Simulation summary

| compound | system | theory | remark | result |
|---|---|---|---|---|
| substrate-free ZrO2 film 6 cation layers thick, cut parallel to the (001) plane of the monoclinic P21/c crystal | 1×2 in-plane supercell, unpassivated | r2SCAN+rVV10 | not checked against measurements | ⟨d_bond⟩ in cation layer 1 from the surface (both faces averaged) 2.054 Å; ⟨d_bond⟩ in cation layer 2 from the surface (both faces averaged) 2.139 Å; ⟨d_bond⟩ in cation layer 3 from the surface (both faces averaged) 2.142 Å |
| unsupported 8-cation-layer (011) slab cleaved from ferroelectric o-Hf0.5Zr0.5O2 (Pca21) | polar axis c, Hf and Zr in alternate planes, with 1 × (3 O replaced by 2 N) on each face per 37 Å² cell | r2SCAN+rVV10 | not checked against measurements | average bond distance in metal layer 1 counting from the positively polarised surface 2.059 Å; average bond distance in metal layer 2 counting from the positively polarised surface 2.154 Å; average bond distance in metal layer 3 counting from the positively polarised surface 2.159 Å; average bond distance in metal layer 4 counting from the positively polarised surface 2.142 Å; average bond distance in metal layer 5 counting from the positively polarised surface 2.127 Å; average bond distance in metal layer 6 counting from the positively polarised surface 2.157 Å |
| unsupported 4-cation-layer HfO2 (110) slab cleaved from the tetragonal P42/nmc phase | Miller indices refer to a 3.6 × 3.6 × 5.2 Å cell, 2 O per 26 Å² cell on each surface replaced by 2 F each | r2SCAN+rVV10 | not checked against measurements; the film left that phase as it relaxed, and what it became depends on the search | ⟨d_bond⟩ in cation layer 1 from the surface (both faces averaged) 2.073 Å; ⟨d_bond⟩ in cation layer 2 from the surface (both faces averaged) 2.109 Å |
| freestanding anatase (I41/amd) TiO2 (101) slab with 4 cation layers | 2×1 slab model with a 39 Å² cross section, 5 H2O added to each of its two faces | r2SCAN+rVV10 | not checked against measurements | ⟨d_bond⟩ in cation layer 1 from the surface (both faces averaged) 1.942 Å; ⟨d_bond⟩ in cation layer 2 from the surface (both faces averaged) 1.944 Å |